Calculated properties

When a neutral vacancy on the Zn sublattice (site 4 of 4) in monoclinic MgZn7O8 in C2, #5 (32-atom host supercell) is calculated with r2SCAN meta-GGA, the mean outward shift of the defect site's first shell of neighbours is 0.223 Å and the largest shift of a host atom is 0.243 Å.
We ran r2SCAN meta-GGA on a sheet of Ca2HgI4 in R-3m (1 layer) and found that its mean electron effective mass is 0.62 m_e.
When neutral interstitial H in monoclinic Ba6S5Te in C2/m, #12 (36-atom host supercell) is calculated with r2SCAN meta-GGA, the net spin moment of the cell is 1 μB and the largest spin moment on one atom is 0.300 μB.
We ran MACE-MPA-0 (machine-learned potential) on monoclinic Mg2Hg4S2Te3Se in Cm, #8 and found that its transverse speed of sound in a polycrystal is 1.487 km/s and its elastic Debye temperature is 157.6 K.
When Bi replacing Sn in cubic BaSrHgSn in F-43m, #216 (1 in every 8 substituted) is calculated with r2SCAN+D3(BJ)-ATM, the calculated widest gap near the Fermi level is 0.309 eV and the calculated gap between filled and empty levels is 0.000 eV.
We ran DFT (PBEsol) on tetragonal Ti5RhPd4 in P4/mmm, #123 and found that its formation energy is -0.59 eV/atom.
When the (101) surface of tetragonal WRu3Si2 in P4/mmm, #123 (11.0 Å thick film) is calculated with DFT (PBEsol), the work function is 4.42 eV.
We ran HSE06 hybrid DFT on the (0001) surface of rhombohedral Ta2W5 in R-3m, #166 (19.3 Å thick film) and found that its work function is 4.24 eV.
When neutral Tl on the Os site in rhombohedral OsTlO3 in R-3, #148 (40-atom host supercell) is calculated with HSEsol (remark: doubtful), the calculated widest gap near the Fermi level is 0.498 eV.
When the (110) surface of CsBeCl3 in C2/m (7.0 Å film) is calculated with HSE12, the calculated band gap is 6.74 eV.
We ran r2SCAN+rVV10 on ZnMn2SnO6 in R3 and found that its largest spin moment on one atom is 4.072 μB.
When monoclinic MnMo5Ru2C4N4 in Cm, #8 (pair in the middle configuration) is calculated with r2SCAN+SOC (remark: doubtful: the cells may differ in a second way, such as a distortion that only some of them made, so their differences needn't come from the stated change), the interaction energy of the pair (negative for attraction) is -0.645 eV.
When a neutral In-on-Au antisite (site 2 of 6) in Au12AgIn3 in Amm2 (32-atom cell) is calculated with HSE06 hybrid DFT, the density of states within about 0.4 eV of the Fermi level is 0.249 states/eV per atom.
When the (100) surface of monoclinic Sn5SSe4 in C2/m, #12 (12.1 Å thick film) is calculated with DFT (PBEsol), the ionization energy is 4.78 eV.
We ran r2SCAN meta-GGA on the (100) surface of tetragonal MgIr8 in I4/mmm, #139 (8.2 Å thick film) and found that its mean distance to the nearest neighbour is 2.616 Å, its distance between the film's outermost nuclei is 6.568 Å and its shortest distance between two atoms is 2.588 Å.
When triclinic Zn2GeSiAs4 in P1, #1 is calculated with r2SCAN meta-GGA, the calculated band gap is 0.00 eV.
We ran DFT (PBEsol) on orthorhombic UScS3 in Cmcm, #63 and found that its density of states within about 0.4 eV of the Fermi level is 1.308 states/eV per atom, its spin polarisation near the Fermi level is 81.77 % and its largest spin moment on one atom is 2.027 μB.
We ran HISS on the (010) surface of orthorhombic Pt5NiGeSi2 in Amm2, #38 (11.5 Å thick film) and found that its calculated band gap is 0.00 eV.
When the (110) surface of orthorhombic Fe5CoPt4 in Pmmm, #47 (6.5 Å thick film) is calculated with vdW-DF2 (remark: doubtful: it includes the strain energy of another functional's geometry), the surface energy is 1.27 J/m2.
When a neutral vacancy on the vanadium sublattice in tetragonal V2Ni9Ge in P4/mmm, #123 (48-atom host supercell) is calculated with r2SCAN meta-GGA, the density of states within about 0.4 eV of the Fermi level is 0.794 states/eV per atom, the spin polarisation near the Fermi level is 11.73 %, the net spin moment of the cell is 1.212 μB and the largest spin moment on one atom is 0.387 μB.
When a slab model of the (001) surface of Ca4PtAu (ca. 11 Å thick, in the ordered crystal's own setting, outermost Ca sites occupied by Sr) is calculated with r2SCAN meta-GGA, the density of states within about 0.2 eV of the Fermi level is 0.605 states/eV per atom.
We ran BEEF-vdW on a neutral vacancy on the Sb sublattice (site 1 of 2) in a sheet of Sb3Se4 (28-site supercell, μ_Sb at the Sb-rich limit) (remark: doubtful: it includes the strain energy of another functional's geometry) and found that its formation energy is -1.28 eV.
When Ga3Al5N4P4 in Pm is calculated with HSE06 hybrid DFT, the calculated widest gap near the Fermi level is 0.603 eV and the calculated gap between filled and empty levels is 0.603 eV.
When the (001) surface of cubic CaSnF6 in Fm-3m, #225 (12.7 Å thick film) is calculated with r2SCAN meta-GGA, the ionization energy is 9.64 eV.